Computed values

formula; system; theory; remark; maximum energy increase from any state to any later state along the reaction path, counting desorption [eV]
NH2-terminated α-cristobalite SiO2(101) at 4.9 NH2 nm⁻²; etch step (*O)3SiF + HF(g) + NH3(g) → (*O)2SiF2 + *OH + NH3(g) (HF breaking the Si-O back bond, with NH3 as the proton's relay), 1.63 nm² slab model; HSE06-D3(BJ)//r²SCAN+rVV10 with a ωB97M-V cluster correction; "r2SCAN+rVV10 missed its lab check on barriers; a better way to the gas may need less; the surface is metastable, as it has a lower form"; 1.18